* amorphous InGaZnO4 (cooled at 3 K/ps), O atom (neighbours In at 2.19 Å (which has 4 O), In at 2.20 Å (5 O), In at 2.22 Å (5 O), In at 2.30 Å (6 O); 2.65 Å from the defect) at an O vacancy holding one H (charge +1; as H on metal; the missing O was bonded to 2 In and 1 Zn; nearest metals Zn at 1.8 Å, In at 2.1 Å, In at 2.1 Å, Ga at 3.3 Å and Zn at 3.5 Å): HSE06 on r2SCAN geometries (remark: such values missed their lab check; a learned potential made the glass) ¹⁷O quadrupolar coupling constant C_Q 3.42 MHz, electric field gradient asymmetry parameter 0.37